Computed values

formula, symmetry, system, functional, result
MnAg3, P4/mmm, +2.4% shear strain between [110] and [001], PET-OMat-S (machine-learned potential), energy difference ΔE with respect to the unstrained lattice 1.314 meV atom⁻¹; shearing stress 1.002 GPa
Cr4ZrSe8, P-3m1, +2.25% biaxial strain in the (0001) plane, SevenNet-0 (machine-learned potential), energy difference ΔE with respect to the unstrained lattice 6.939 meV atom⁻¹; mean in-plane stress (negative in compression) 2.277 GPa
Zn7HgSe7Te, P3m1, -1% uniaxial strain along [0001], Stillinger-Weber (force field), energy difference ΔE with respect to the unstrained lattice 0.582 meV atom⁻¹; uniaxial stress σ (positive in tension) -0.768 GPa
Nb3W4Mo, P4/mmm, -3% uniaxial strain along [110], PET-OMat-S (machine-learned potential), energy difference ΔE with respect to the unstrained lattice 9.882 meV atom⁻¹; uniaxial stress σ (positive in tension) -6.403 GPa